When CaSe (Fm-3m) is measured, the formation enthalpy is -368.2 kJ/mol (B1, 298.15 K).
Q: What does SevenNet-l3i5 (machine-learned potential) give for NaCl-type CaSe?
A: The E_f is -2.02 eV per atom.

Q: What does LDA give for CoRh3Ag2Cu2 (P1) (remark: doubtful: it includes the strain energy of another functional's geometry)?
A: The E_f is 0.23 eV per atom.

Task: estimate the r2SCAN+D4 result for a (110)-oriented Li2SiO3 surface (Cmc2_1) (13.7 Å slab).
Answer: VBM depth below vacuum 7.13 eV

Task: estimate the PBEsol result for a (111)-oriented Mg3Sc surface (Pm-3m) (5.2 Å slab).
Answer: work function Φ 3.80 eV